LAK on r2SCAN geometries gives an O atom (bonded to 2 In and 1 Zn at 1.96 to 2.10 Å) in amorphous mixed oxide of indium, gallium and zinc in the atomic proportions 2:1:1 (defect-free, quenched sample 2) (remark: such values missed their lab check; a learned potential made the glass) a ¹⁷O quadrupolar coupling constant C_Q of 2.71 MHz. optB88-vdW//rev-vdW-DF2 gives the elementary step CHCHC* → CCHC* + H* on the Si-terminated (210) surface of TiSi (cell with b < c < a) (remark: not checked against measurements) a ΔE_r (each adsorbed species calculated separately) of 0.53 eV. ωB97M-V//ωB97X-D3(BJ) predicts that the gas-phase Cl-loss channel [TaCl2Br]⁺ → [TaClBr]⁺ + Cl (remark: not checked against measurements) has a 0 K dissociation energy of 4.99 eV. HSE06 on r2SCAN geometries gives a Zn atom (bonded to 4 O; 3.53 Å from the defect) at interstitial H (charge -1; as H on metal; nearest metals In at 1.9 Å, In at 1.9 Å, In at 2.4 Å, Zn at 2.7 Å and In at 3.0 Å) in amorphous mixed oxide of indium, gallium and zinc in the atomic proportions 10:1:1 (remark: such values missed their lab check; a learned potential made the glass; usually not the lowest form at this charge; the sign means little, as η is near 1) a C_Q (e²qQ/h) of ⁶⁷Zn of 22.9 MHz. scalar-relativistic r2SCAN predicts that a pair of neutral Hf and Pb atoms in vacuum (lowest electronic state found) has an energy gap between the two lowest electronic configurations found at 0.5 Å of 0.18 eV, an energy gap between the two lowest electronic configurations found at 0.6 Å of 0.07 eV, an energy gap between the two lowest electronic configurations found at 0.7 Å of 0.54 eV, an energy gap between the two lowest electronic configurations found at 0.8 Å of 0.56 eV, an energy gap between the two lowest electronic configurations found at 0.9 Å of 0.63 eV and an energy gap between the two lowest electronic configurations found at 1 Å of 0.61 eV. PBEsol on HSE06 geometries gives the v_N–Fe_Ga complex in hexagonal gallium(III) nitride (charge +3, spin 5/2, about C3v symmetry, nucleus: Ga with 4 N at 1.93 to 2.08 Å, 4.41 Å from the atom with the most spin) a C_Q(⁶⁹Ga) of 29.8 MHz and a spin density integrated over the atom's Voronoi cell of 0.023 electrons. LAK gives oxygen vacancy in TiN(001)/m-ZrO2(010)/TiN(001) stack with 5.5 extra O atoms per nm² (4.6 Å from the electrode's outer plane at interface 1, in the monoclinic ZrO2, at a site bonded to 3 Zr, 9.2×10¹³ per cm²) (remark: one site in one model; includes a wider rearrangement of the stack; not checked against measurements) an E_f at the electrode's E_F (O2 molecule reference) of 4.96 eV, a gettering energy of this site's O into the electrode on an inner N site, the N moving towards the interface or into it (negative if exothermic) of 4.27 eV, an energy to transfer this site's O onto an already vacant N site of the electrode (negative if energetically favourable) of 0.24 eV and an energy cost of taking O from this site to the nearer interface (negative = energy gain) of 3.10 eV. r2SCAN on HSE06 geometries gives the H_i–v_C complex in diamond (carbon) (charge -2, spin 1/2, about Cs symmetry, nucleus: C with 4 C at 1.51 to 1.56 Å, 1.51 Å from the atom with the most spin, mean of 2 alike) a spin density integrated over the atom's Voronoi cell of 0.005 electrons. rev-vdW-DF2 gives a 5-layer stack of WSe2 in AbA BcB AbA CaC AbA stacking (sites lettered from the bottom, anions in capitals) (remark: not checked against measurements) a valence band edge referenced to the upper vacuum level of -5.075 eV and a CBM energy referenced to the top-surface vacuum level of -4.028 eV. r2SCAN+rVV10 predicts that the reaction SiHCl3(g) → SiHCl2* + Cl* (dissociative adsorption; SiHCl2 goes to the Si atom and Cl to the Ga atom) at the two atoms of one dimer (bare Si and bare Ga) on otherwise H-covered Si(001)-2×1 (2.36 nm² cell) has a d_Si-Si (new bond, final state) of 2.33 Å and a d(Cl-Ga) of the new bond, product of 2.18 Å. r2SCAN + one-dimensional multiphonon theory with HSE06 coupling predicts that a B_Si center in 4H-silicon carbide (on the hexagonal site of Si, net spin 1 μB at charge 0 and 0 μB at charge -1) (remark: such values missed their lab check badly, and real capture can be far faster) has a direct NMP electron capture cross section, 300 K, charge state 0 of 1.9e-22 cm². HSE06-D3(BJ)//r2SCAN+rVV10 predicts that the reaction Si(nPr)(OMe)3 → Si(nPr)(OMe)2* + OMe* (Si(nPr)(OMe)3 = trimethoxy(propyl)silane) on amorphous Ta2O5 surface bearing 4.7 OH groups per nm² (1.27 nm² cell) (remark: r2SCAN+rVV10 missed its lab check on barriers; one patch of a glass that a learned potential made; the slab has a lower form) has an activation barrier from the adsorbed state of 0.86 eV and an E_TS relative to the separated reactants of -0.85 eV. HSE06 (partly with r2SCAN force constants) + T-matrix and Boltzmann transport predicts that a Si_i center in diamond-cubic germanium [Fd-3m, cubic] (charge +2, no free-carrier scattering) (remark: the same calculation in r2SCAN missed its lab check on dopants that give free carriers; from a small supercell, whose images affect the defect strongly) has a critical defect density n_c for a 10% loss of lattice thermal conductivity (LTC) at room temperature of 1.6e+19 cm⁻³ and a critical defect density n_c for a 50% loss of lattice thermal conductivity (LTC) at room temperature of 4.4e+20 cm⁻³. HSE predicts that a vacancy of Ge in rutile GeO2 [P42/mnm] (charge -1, spin 1/2, about Cs symmetry, nucleus: Ge with 6 O at 1.73 to 2.03 Å, 2.86 Å from the atom with the most spin) (remark: the state is in doubt; the isotropic part lacks core polarization) has an a_iso(⁷³Ge) of 3.52 MHz and an anisotropic ⁷³Ge hyperfine coupling constant b (A∥ = a + 2b) of 0.13 MHz. RPBE gives an individual copper atom adsorbed on the (111) surface of nickel under an equibiaxial compressive strain of 1.5% a shortest interatomic distance to Ni at the equilibrium adsorption site (lowest in energy) of 2.41 Å, a z_ad − z_top(clean) at the lowest-energy site of 1.92 Å, a net Bader charge at the lowest-energy adsorption site of 0.09 e, an adatom spin moment magnitude (Hirshfeld) at the preferred adsorption site of 0.05 Bohr magnetons and a hcp-site energy referenced to the fcc site of 0.016 eV. rev-vdW-DF2 predicts that CN adlayer on the Si-terminated MoSi2(112) surface (tetragonal phase) (1.24 nm² cell) (remark: not checked against measurements; the surface itself rearranges; lies above a mixture of thinner and denser layers in rev-vdW-DF2; may be far too high, as forms that rebuild the surface were set aside) has an average formation energy per adsorbate at a coverage of 12.9 nm⁻², relative to gas-phase CH4, NH3 and H2 of 2.87 eV.